Simulation summary

According to transition-state theory on ωB97M-V//r2SCAN+rVV10, BCl3 adsorbed on methylated a-SiO2 (SiOCH model) with 2.8 Si-CH3 and 1.4 OH per nm² (at a gas pressure of 10 Pa, in a 1.45 nm² simulation cell) (remark: not checked against measurements; one patch of a glass that a learned potential made; the slab may have a lower form) has a log10 of the fractional coverage of physisorbed or chemisorbed intact molecules in equilibrium with the gas at 250 °C, not counting reactions of -8.5.